Calculated properties

- BeCdZnTe3 (P3m1): PET-MAD-S 1.6 (machine-learned potential) energy of formation -0.5 eV per atom
- intermetallic Rh2Pt7 (P-31m), Co at the Pt position (next to 6 Pt and 6 Rh), 1 in 21: PBEsol (remark: doubtful) density of states within about 0.4 eV of the Fermi level 1.506 states/eV per atom, net spin moment of the cell 5.427 μB
- intermetallic ZrAuCuNi3 (R3m): PBEsol energy of mixing from ZrAuCu4 and ZrAuNi4 in the F-43m structure -2.717 meV/atom
- strontium palladium phosphide Sr2Pd5P2 (P4/mmm), La at the Sr position (16-fold site), 1 in 8: HSE06 density of states within about 0.4 eV of the Fermi level 0.261 states/eV per atom
- Ca4GeSe4Te (I4/m): PET-OMAD-S (machine-learned potential) volume 26 Å³ per atom
- strontium nickel sulfide Sr4NiS6 (R-3c): r2SCAN mean electron mass 0.66 electron masses
- intermetallic Ti6PdBi (Pm-3), neutral missing Bi atom, 32-atom cell: HISS density of states within about 0.4 eV of the Fermi level 0.763 states/eV per atom
- platinum titanium niobium sulfide PtTiNb2S8 (P3m1), W at the Nb position (site 2 of 2), 1 in 8: r2SCAN+D3(BJ) lattice constant a 3.416 Å, lattice constant c 22.80 Å, mean distance from the doped site to its 6 nearest neighbours 2.441 Å, change in volume per atom -0.437 %
- ordered AlP0.6Sb0.4 (Imm2), neutral Sb interstitial, 50-atom cell, from the pure elements: HSE06 (remark: doubtful: it includes the strain energy of another functional's geometry) defect formation energy 4.1 eV
- potassium barium ruthenium oxide KBa3Ru2O9 (P-3m1), C at the O position (5-fold site), 1 in 18: PBEsol (remark: not the ground state) substitution energy 4.8 eV
- BeTlBr3 (C2/m), (001) surface, 5.4 Å film: GAM (remark: doubtful: it includes the strain energy of another functional's geometry) surface energy 0.0 J/m²
- Ga6P3As2Sb (Pm), neutral As vacancy (site 2 of 2), 24-atom cell, from the pure elements: MACE-MPA-0 (machine-learned potential) defect formation energy 2.4 eV
- intermetallic Ir5Rh3 (P4/mmm): HSE06 (remark: doubtful: it includes the strain energy of another functional's geometry) energy of formation 0.0 eV per atom
- As2O6Ra(10-11) slab (P-31m), 13.9 Å film: HISS ionization potential 8.3 eV
- intermetallic BaPdGa (P6_3/mmc): AM05 density of states within about 0.4 eV of the Fermi level 0.795 states/eV per atom
- intermetallic VFe2Pt6 (Fmmm): PBEsol (remark: doubtful) net moment 0.6 μB per atom